* amorphous Si₂N₂O surface with 1.7 NH₂/nm², 3.4 OH/nm² and 3.4 NH/nm², etch step (*N)(*O)2SiF + HF(g) → (*O)2SiF2 + *NH (HF breaking the Si-N back bond, with a neighbouring group of the surface as the proton's relay), at the Si that starts bonded to F at 1.59, O at 1.62, O at 1.62 and N at 1.70 Å, whose 1.70 Å bond breaks, 1.18 nm² cell: HSE06-D3(BJ)//r²SCAN+rVV10 (remark: one patch of a glass that a learned potential made; one site of one small amorphous model; the surface is metastable, as it has a lower form) computed gap of the thin slab with its surface states (before the step) 5.28 eV, highest occupied level of the slab (before the step, relative to vacuum) -6.67 eV, lowest unoccupied level of the slab (before the step, relative to vacuum) -1.39 eV